Simulation summary

When a Zn atom (bonded to 4 O at 1.91 to 2.03 Å) in amorphous InGaZnO4 (defect-free, quenched sample 6) is calculated with r2SCAN (remark: such values missed their lab check; a learned potential made the glass), the C_Q(⁶⁷Zn) is 20.4 MHz and the asymmetry parameter of the nuclear quadrupole interaction is 0.85.
We ran rev-vdW-DF2 on HCl adsorbed on bare TiN(100) (coverage 0.86 per nm², reacted: split into Cl (on Ti) and H (on Ti), 1 Cl-H bond opened) and found that its shortest bond length between an Cl atom of the adsorbate and an Ti atom of the surface is 2.33 Å.
We ran rev-vdW-DF2 on CH3* → CH2* + H* on CH3-precovered Rh(111) (7.9 CH3/nm²) (A = 1.01 nm²) (remark: the layer rearranges into a higher form than its reference, and a lower one may exist; the search may have missed a lower arrangement of the layer) and found that its stretched C-H bond length in the TS geometry (bond breaking) is 1.68 Å, its magnitude of the TS imaginary frequency with the slab atoms held fixed is 634 cm^-1, its net Bader charge of the adsorbate at the transition state is -0.16 e and its ZPE difference between transition state and initial state is -0.13 eV.
When AlMe3 adsorbed on bare β-Ga2O3(010) (associative (non-dissociative) adsorption at 0.73 nm⁻²) is calculated with r2SCAN+rVV10 (remark: not checked against measurements; partly dissociated, with a bond stretched by over 18%; counts from the monomer, though the vapour can be largely dimers; the surface is metastable, as it has a lower form; at best metastable, as a reacted form is lower in r2SCAN+rVV10), the adsorption energy E_ads (negative = exothermic) is -2.72 eV.
When Si(111):Cl with one Cl on every top-layer Si atom, plus 3.5 adsorbed Cl per nm² (cell area 1.15 nm²) is calculated with r2SCAN+rVV10 (remark: a rebuilt layer, which a real surface needn't reach), the initial mean Bader charge on lifted surface Si with 1 bonds to added Cl is 0.06 e, the mean Bader charge of lifted surface Si bonded to 1 Cl from the added atoms, after modification is 0.85 e, the mean length before the modification step of the back bonds to silicon that remain intact, at a lifted surface silicon atom bonded to 1 of the added chlorine atoms is 2.349 Å and the post-modification mean bond distance of intact back bonds to Si for lifted surface Si coordinated by 1 added Cl is 2.408 Å.
When a Ta-for-In substitution in cubic InAs (space group No. 216) (defect charge +2, conc. 1E20 cm-3, temp. 300 K, relaxation-time approx., w/o free-carrier scattering) is calculated with r2SCAN + T-matrix and Boltzmann transport (remark: this method missed its lab check on dopants that give free carriers; the defect's scattering is probably a little low; the change in the bonds probably reaches beyond the atoms calculated; the host's gap nearly or wholly closes in this functional), the vibrational frequency below which modes carry 50% of the phonon heat flux is 0.91 THz and the cutoff phonon mean free path for 50% accumulation of κ_lat is 350 nm.
When gaseous GeH2(NH3) (name: amminedihydridogermanium) is calculated with binary-encounter-Bethe (BEB) theory on Hartree-Fock orbitals with an ωB97M-V threshold (remark: not checked against measurements), the Maxwell-averaged electron ionisation rate coefficient ⟨σv⟩ at T_e = 2 eV is 8.8e-16 m³/s, the Maxwell-averaged electron ionisation rate coefficient ⟨σv⟩ at T_e = 3 eV is 4.7e-15 m³/s, the Maxwell-averaged electron ionisation rate coefficient ⟨σv⟩ at T_e = 5 eV is 2.1e-14 m³/s and the Maxwell-averaged electron ionisation rate coefficient ⟨σv⟩ at T_e = 10 eV is 7.9e-14 m³/s.
We ran B3LYP-D4/C-PCM with no outer waters on aqueous-phase [Ge(OH)3(H2O)2]+ (trigonal-bipyramidal geometry, singlet state) and found that its length of the Ge–O(H) bond is 1.771 Å, its shortest germanium–water bond length is 2.023 Å and its length of the longest germanium–water bond is 2.044 Å.
We ran r2SCAN on gamma-ZrNiH3 (DFT-r2SCAN optimised structure, a_0 < c_0 < b_0) and found that its resistivity–mean free path product for transport along a, constant-λ approximation is 11.9 ×10⁻¹⁶ Ω m², its ρ₀λ product along b (constant mean free path approximation) is 18.1 ×10⁻¹⁶ Ω m², its ρ₀λ product along c (constant mean free path approximation) is 14.3 ×10⁻¹⁶ Ω m² and its resistivity scaling figure of merit ρλ (constant-λ approximation, from orientation-averaged σ) is 14.4 ×10⁻¹⁶ Ω m².
When a N–Cu defect pair (N_O–Cu_Zn) in wurtzite ZnO (charge 0, spin 1, about C1 symmetry, nucleus: Cu with 1 N at 1.82 Å and 3 O at 1.98 to 2.02 Å, part of the defect and with the most spin) is calculated with r2SCAN on HSE06 geometries, the site spin magnetisation (Voronoi-cell integration) is 0.751 electrons.
We ran HSE06 on r2SCAN geometries on a Ga atom (bonded to 4 O; 3.09 Å from the defect) at interstitial H (charge -1; as H on metal; nearest metals Zn at 1.7 Å, In at 2.0 Å, In at 2.6 Å, Zn at 3.0 Å and Ga at 3.1 Å) in a-InGaZnO (In:Ga:Zn = 5:1:6) (remark: such values missed their lab check; a learned potential made the glass; usually not the lowest form at this charge) and found that its ⁷¹Ga quadrupole coupling C_Q (eQV_zz/h) is -15.8 MHz.
When the gas-phase reaction BMe2(SiH3) → BMe(SiH3) + Me is calculated with PBE0-D3(BJ) (remark: not checked against measurements), the bond dissociation enthalpy (BDE) at 298 K is 408.3 kJ mol⁻¹ and the entropy of reaction at 298 K and 1 bar is 152 J/(mol K).
When the reaction MoF6 → MoF5* + F* on a-TiO2 slab with 4.1 surface OH per nm² (1.46 nm² supercell, gas pressure 10 Pa) is calculated with transition-state theory on HSE06-D3(BJ)//r2SCAN+rVV10 (remark: r2SCAN+rVV10 missed its lab check on sticking probabilities; a lower path may exist; one patch of a glass that a learned potential made), the log10 k_fwd (k_fwd in s⁻¹, adsorbed reactant) at 250 °C is 10.3.
We ran transition-state theory on r2SCAN+rVV10 on the reaction AsH3 → AsH2* + H* (with the H going to the surface's N or O, opening one of the surface's Si-N bonds) on amorphous Si2N2O with 1.7 NH2, 3.4 OH and 3.4 NH per nm² (1.18 nm² cell, gas at 10 Pa) (remark: this method missed its lab check on sticking probabilities; its edge-sharing tetrahedra may be unusually reactive; one patch of a glass that a learned potential made; the product can fall back, so it assumes a further step that takes 1 s; the slab has a lower form) and found that its log10 of the site-normalized net reaction rate in s⁻¹ at 150 °C, with competing channels neglected is -18.0, its log10 of the site-normalized net reaction rate in s⁻¹ at 250 °C, with competing channels neglected is -14.4, its log10 of the site-normalized net reaction rate in s⁻¹ at 350 °C, with competing channels neglected is -12.2 and its log10 of the site-normalized net reaction rate in s⁻¹ at 450 °C, with competing channels neglected is -11.8.
When Mg_i diffusion in baddeleyite (ZrO2) (path: the lowest for long-range travel, charge +2) is calculated with PBEsol (remark: a rival form or path lies close; not checked against measurements), the migration volume (positive if pressure raises the barrier) is 7.8 Å^3, the ∂E_m/∂ε_biax in the (001) plane, tensile strain positive is -96 meV/% and the slope of the hopping barrier versus tensile strain for uniaxial loading along [100] is -40 meV/%.
We ran rev-vdW-DF2 on monolayer PtSe2 on monolayer ZrS2 in antiparallel AbC AcB stacking (site letters run upward, cations lowercase and anions uppercase, layers constrained to equal in-plane lattice constants) (remark: not checked against measurements) and found that its valence band edge E_v relative to the vacuum above the top surface is -5.809 eV and its conduction band edge with respect to the vacuum level above the slab is -5.443 eV.
We ran r2SCAN on H_i diffusion in TiB2 (space group No. 191) (H in 2-fold B coordination at the rate-determining saddle point for three-dimensional diffusion) and found that its vibrational quantum of H for the lower of two modes orthogonal to the reaction coordinate (rigid host) is 254 meV and its vibrational quantum of H for the higher of two modes orthogonal to the reaction coordinate (rigid host) is 273 meV.
When the impurity-diffusion jump of one germanium atom into a neighboring iridium vacancy in Ir (space group No. 225) (d = 2.72 Å, Δ(x, y, z) = (0, 0.5, 0.5) in fractional coordinates) is calculated with RPBE (remark: not checked against measurements), the saddle-point energy relative to the initial state is 0.16 eV.
We ran HSE06 on Ge on Si's site in alpha-quartz SiO2 (space group P3221) (net spin 0 μB at charge 0 and 1 μB at charge -1) (remark: the same atoms are lower as another defect; one vibration describes it poorly; from an extrapolated curve; such barriers missed their lab check, and real ones can be far lower) and found that its classical electron-capture energy barrier from the crossing of the configuration-coordinate curves, initial charge 0 is 0.42 eV, its Marcus barrier for conduction-band electron capture by the 0 charge state is 0.37 eV and its E_b (Marcus), hole capture, q = -1 is 2.17 eV.
When the reaction MoCl5 → MoCl4* + Cl* at a full inhibitor layer of acetic acid (bound by AcOH + OH* → C2H3O2* + H2O; 6.7 per nm²), less one molecule per cell, on amorphous HfO2 with 6.7 OH per nm² (1.19 nm² cell) is calculated with optB88-vdW//r2SCAN+rVV10 (remark: not checked against measurements; one patch of a glass that a learned potential made; other bonds change too), the final-state energy with products adsorbed, relative to reactants at infinite separation is 0.34 eV.
When a short-circuited Ti(0001)/wurtzite Al0.67Sc0.33N(0001)/Ti(0001) capacitor (t = 8 cation layers, cation-ordered alloy (minority species in zigzag chains), Ti (hcp) strained to lattice-match the film, monodomain state) is calculated with TASK on r2SCAN+rVV10 geometries (remark: not checked against measurements; an electrode reconstructed; an interface reacted), the out-of-plane electric field in the film (negative when opposite to the polarization) is 1.7 MV/cm.
We ran rev-vdW-DF2//r2SCAN+rVV10 on the reaction [C2H5O]* + Hf(NMe2)4 → NMe2* + [C2H5O]Hf(NMe2)3 (Hf(NMe2)4 = tetrakis(dimethylamido)hafnium) at a full inhibitor layer of ethanol (bound by EtOH + OH* → C2H5O* + H2O; 5.4 per nm²), less one molecule per cell, on a-Al2O3 slab with 7.2 surface OH per nm² (supercell area of 1.11 nm²) (remark: not checked against measurements; one patch of a glass that a learned potential made; the slab has a lower form) and found that its final-state energy with products adsorbed, relative to reactants at infinite separation is -0.61 eV.
We ran PBEsol on N-doped tetragonal (P42/nmc) Hf0.5Zr0.5O2 with N on 3.12% of anion sites and charge-compensating O vacancies on 1.56% of O sites (unstressed, disorder represented by a single Hf16Zr16O61N2 quasirandom cell) (remark: not checked against measurements) and found that its ε_∞ (mean) is 5.48.
When a Bi-for-Si substitution in β-Si3N4 (charge state +1) is calculated with r2SCAN (remark: such values missed their lab check), the N 1s binding energy shift from the defect-free crystal in the initial-state approximation, for one atom 2.0 Å from the defect centre (lower value of 2 site types at this distance) is 0.94 eV, the average initial-state N 1s core-level shift (CLS, binding-energy scale) from pristine bulk for 3 atoms in the shell 2.0 Å from the defect center, higher in value of the shell's 2 environments is 1.21 eV, the initial-state N 1s core-level shift ΔE_B with respect to the perfect crystal for the atom at 2.9 Å from the defect centre is 1.06 eV and the N 1s ΔBE (initial state, defective minus perfect crystal, 3-atom average at 3.3 Å from the defect center) is 0.73 eV.